DFT results

Calculations on Hg2OS in I-42d with MACE-MPA-0+D3(BJ) (machine-learned potential) yield a V/N of 22 A^3/atom.

Calculations on a Zn(Al) center (site 1 of 2) in Al4GaN2P3 in I-4m2 (on 1 of 20 sublattice sites) with DFT-r2SCAN yield a unit cell dimension a of 3.560 angstrom, a c-axis lattice parameter of 24.90 angstrom, a doped-site bond distance d_avg, averaged over the 2 nearest neighbours of 2.194 angstrom and a change in cell volume per atom of 0.165 %.

With LAK, we obtain for a Si(Sb) center (site 1 of 4) in Al3InSb4 in R3m (25% Si-doped) a computed width of the largest electronic gap close to EF of 1.028 eV and a computed E_LUMO − E_HOMO of 0.000 eV.

With vdW-DF-cx, we obtain for In substituting for Sn in K2TaSnO6 in Fm-3m (1 in 4) (remark: doubtful: it includes the strain energy of another functional's geometry) a substitution energy E_sub of 2.0 eV.